First-principles data

According to DFT-r2SCAN, an added boron atom in amorphous WN (in one cell, at the highest saddle of the easiest endless path, with nearby atoms N 1.48, N 1.50, W 2.14, W 2.31, W 2.60 Å away) (remark: a learned potential made the glass) has an imaginary vibrational frequency of B in the fixed host, lowest of three modes of 206 cm^-1, an intermediate of the three vibrational eigenfrequencies of the B atom in a static host of 614 cm^-1 and a highest of the three normal-mode frequencies of boron in a rigid host of 936 cm^-1.